Computed values

| crystal | case | method | remark | result |
|---|---|---|---|---|
| pristine (100) surface of TiN | reaction Ru(tmm)(CO)3 → Ru(tmm)(CO)2* + CO* (Ru(tmm)(CO)3 = tricarbonyl(trimethylenemethane)ruthenium) at a full inhibitor layer of methanesulfonic acid (bound by MeSO3H → CH3SO3* + ½ H2; 5.6 per nm²), less one molecule per cell,, 1.78 nm² cell | rev-vdW-DF2//r2SCAN+rVV10 | not checked against measurements; its electronic state is in doubt | transition-state energy (relative to the separated reactants) 1.24 eV; activation barrier (from the adsorbed state) 1.90 eV; shift of the transition-state energy by the inhibitor (inhibited less uninhibited surface, each at its best site) 1.54 eV; reaction energy (from the separated reactants to the adsorbed products) 0.35 eV |
| bare Ru(0001) surface | reaction Cu(hfac)2 → C10HCuF12O4* + H* (by C-H scission; Cu(hfac)2 = bis(hexafluoroacetylacetonato)copper), 1.57 nm² cell | optB88-vdW//r2SCAN+rVV10 | r2SCAN+rVV10 missed its lab check on barriers | transition-state energy (relative to the separated reactants) -3.09 eV |
| amorphous HfO2 surface with an OH density of 6.7 nm⁻² | reaction O-[C3H9Si]* + ZrCl4 → O-ZrCl3* + [C3H9Si]Cl at a full inhibitor layer of (dimethylamino)trimethylsilane (bound by SiMe3(NMe2) + H* → SiC3H9* + C2H7N; 2.5 per nm²), 1.19 nm² cell | rev-vdW-DF2//r2SCAN+rVV10 | not checked against measurements; one patch of a glass that a learned potential made | transition-state energy (relative to the separated reactants) 0.25 eV; activation barrier (from the adsorbed state) 1.03 eV; reaction energy (from the separated reactants to the adsorbed products) -1.05 eV; reaction energy (from the separated reactants to the separated products) -0.81 eV |
| bare Cu(111) surface | reaction HfCp(OMe)3 → Hf(OMe)3* + C5H5* (HfCp(OMe)3 = (cyclopentadienyl)trimethoxohafnium) at a full inhibitor layer of aniline (bound by aniline → C6H6N* + ½ H2; 5.4 per nm²), less one molecule per cell,, 1.48 nm² cell | optB88-vdW//r2SCAN+rVV10 | not checked against measurements; from a constrained structure, not a true saddle; the top may be a constrained point on the way into the layer | transition-state energy (relative to the separated reactants) 1.27 eV; shift of the transition-state energy by the inhibitor (inhibited less uninhibited surface, each at its best site) 1.49 eV |
| Mo(110)-(2×1)-O (0.5 ML, threefold hollow sites) | reaction Hf(NMe2)4 → HfC6H18N3* + C2H6N* (Hf(NMe2)4 = tetrakis(dimethylamido)hafnium) at a full inhibitor layer of aniline (bound by aniline → C6H6N* + ½ H2; 3.9 per nm²), less one molecule per cell,, 1.82 nm² cell | rev-vdW-DF2//r2SCAN+rVV10 | not checked against measurements; from a constrained structure, not a true saddle; the inhibitors move aside, over an unknown barrier; the top may be a constrained point on the way into the layer | transition-state energy (relative to the separated reactants) 1.27 eV |
| bare W(110) surface | reaction WOCl4 → WOCl3* + Cl* at a full inhibitor layer of butanethiol (bound by BuSH → C4H9S* + ½ H2; 6.1 per nm²), 1.48 nm² cell | rev-vdW-DF2//r2SCAN+rVV10 | not checked against measurements; the inhibitors move aside, over an unknown barrier; the top may be a constrained point on the way into the layer; the top of the way in, as none of the reaction's own was located | transition-state energy (relative to the separated reactants) 2.67 eV |
| amorphous SiO2 with 4.1 OH per nm² | reaction [C2H3O2]* + Mo(MeCp)(CO)2(NO) → [C2H3O2]Mo(MeCp)(CO)(NO)* + CO (Mo(MeCp)(CO)2(NO) = dicarbonyl(methylcyclopentadienyl)(nitrosyl)molybdenum) at a full inhibitor layer of acetic acid (bound by AcOH + OH* → C2H3O2* + H2O; 3.4 per nm²), 1.45 nm² cell | ωB97M-V//r2SCAN+rVV10 | not checked against measurements; from a constrained structure, not a true saddle; one patch of a glass that a learned potential made; the slab has a lower form | transition-state energy (relative to the separated reactants) 0.51 eV; activation barrier (from the adsorbed state) 1.31 eV |
| bare Co(0001) surface | reaction [C4H7O]* + MoO2Cl2 → Cl* + [C4H7O]MoO2Cl* at a full inhibitor layer of butanal (bound by butanal → C4H7O* + ½ H2; 6.1 per nm²), less one molecule per cell,, 1.47 nm² cell | optB88-vdW//r2SCAN+rVV10 | not checked against measurements; the reference layer relaxed to a lower form; the top may be a constrained point on the way into the layer | transition-state energy (relative to the separated reactants) -0.48 eV |
| non-crystalline Si3N4 with 4.3 surface NH2 and 4.3 surface NH per square nanometer | reaction [C8H17O3P]H* + HfCp(NMe2)3 → [C8H17O3P]Hf(C5H5)(NMe2)2* + HNMe2 (HfCp(NMe2)3 = (cyclopentadienyl)tris(dimethylamido)hafnium) at a full inhibitor layer of octylphosphonic acid (bound by OctPO3H2 + NH2* → PC8H18O3* + NH3; 4.3 per nm²), 1.16 nm² cell | rev-vdW-DF2//r2SCAN+rVV10 | not checked against measurements; from a constrained structure, not a true saddle; its edge-sharing tetrahedra may be unusually reactive; one patch of a glass that a learned potential made; the slab has a lower form | transition-state energy (relative to the separated reactants) 5.54 eV; activation barrier (from the adsorbed state) 6.09 eV |
| amorphous Al2O3 surface with an OH density of 7.2 nm⁻² | reaction [C6H6N]* + WOCl4 → Cl* + [C6H6N]WOCl3 at a full inhibitor layer of aniline (bound by aniline + OH* → C6H6N* + H2O; 4.5 per nm²), 1.11 nm² cell | HSE06-D3(BJ)//r2SCAN+rVV10 | not checked against measurements; from a constrained structure, not a true saddle; one patch of a glass that a learned potential made; the constraint may raise the top; the slab has a lower form | transition-state energy (relative to the separated reactants) 1.44 eV |
| (0001)-oriented hexagonal La2O3 with a hydroxyl-terminated surface carrying 10.0 OH sites per nm² | reaction [C4H9S]* + MoCl5 → Cl* + [C4H9S]MoCl4 at a full inhibitor layer of butanethiol (bound by BuSH + OH* → C4H9S* + H2O; 5.8 per nm²), 1.20 nm² cell | HSE06-D3(BJ)//r2SCAN+rVV10 | not checked against measurements; a higher saddle may lie on the way; an unconfirmed saddle; the slab has a lower form; the surface has many forms, and lower ones may exist | transition-state energy (relative to the separated reactants) 1.90 eV |
| a-MoO3 with 4.1 OH/nm² (Mo native oxide model) | reaction O-H* + MoO2Cl2 → O-MoO2Cl* + HCl at a full inhibitor layer of pyridine (bound by pyridine → C5H4N* + H*; 2.0 per nm²), 1.46 nm² cell | rev-vdW-DF2//r2SCAN+rVV10 | not checked against measurements; from a constrained structure, not a true saddle; its electronic state is in doubt; one patch of a glass that a learned potential made | transition-state energy (relative to the separated reactants) -0.90 eV; shift of the transition-state energy by the inhibitor (inhibited less uninhibited surface, each at its best site) -1.06 eV |